Calculated properties

[HSE] TlGaSi₂O₆ (space group P1, No. 1), temperature: 300: lattice thermal conductivity along c at 300 K by the Boltzmann equation in HSE06 = 1.10 W/(m K)